Computed values

Formula; Symmetry; Case; Functional; Remark; Highest Γ-point phonon frequency [1/cm]
Ba2CN2BrI; Cm; at 6 GPa; SOGGA; without LO-TO splitting; 2067
Pb2Fe2OS2F2; I4/mmm; -; PBEsol; without LO-TO splitting; 541
Sr2AlNbO6; Fm-3m; biaxially strained by +2% in the (111) plane; PBEsol; without LO-TO splitting; 804
RbLiZnF6; P312; lattice fixed to that of RbLiHgF6; HSE06; without LO-TO splitting; 447
Cs3SeO4F; P-43m; -; HSE06; "doubtful: two programs disagree under PBEsol; without LO-TO splitting"; 877
InAl3Ga3P4Sb3; Cm; +1.5% biaxial strain in the (001) plane; SevenNet-0+D3(BJ) (machine-learned potential); without LO-TO splitting; 411
MgO2; Pa-3; biaxially strained by -1% in the (001) plane; r²SCAN; without LO-TO splitting; 917
NaLiSn2Cl6; R3; -; r²SCAN; without LO-TO splitting; 274
AgZr2Sn; I4/mmm; -; HSE06; without LO-TO splitting; 200
ordered W0.75Mo0.25Se2; P-6m2; biaxially strained by +2.4% in the (0001) plane; rVV10; without LO-TO splitting; 322
GaAl2BAs4; P3m1; -; r²SCAN; without LO-TO splitting; 623
Ca2Zn3STe4; R3m; -; MACE-MPA-0 (machine-learned potential); without LO-TO splitting; 265